Computed values

Calculations on monoclinic Ge5 Pt6 (P2_1/m) with r2SCAN meta-GGA yield an elastic modulus c11 of 238 GPa, an elastic modulus c12 of 139 GPa, an elastic modulus c13 of 119 GPa, an elastic modulus c22 of 200 GPa, an elastic modulus c23 of 130 GPa and an elastic modulus c33 of 295 GPa.

With r²SCAN+U, we obtain for monoclinic Ac2 Ca1 Np1 O6 (P2_1/c) a cell volume per atom of 16 Å3/atom.

With r²SCAN+U+rVV10, we obtain for trigonal Cl6 Cs1 Pu1 V1 (P312) a calculated minimum direct band gap of 1.11 eV.

Calculations on tetragonal Fe1 O6 Sc1 Te1 (P4_2nm) with r²SCAN+U yield an average electron effective mass of 4.10 mₑ.